Calculated properties

1. AlN (P6_3mc, hexagonal), periodically ordered alloy containing 1 Si_N per 8 N lattice sites, wurtzite structure, neutral Al8N7Si cell of symmetry P3m1, in tension along [0001], other stresses relaxed: DFT-r2SCAN magnetic moment per 16-atom cell at 10% tensile strain 0.62 μB, magnetic moment per 16-atom cell at 10.6% tensile strain 0.62 μB, magnetic moment per 16-atom cell at 11.2% tensile strain 0.62 μB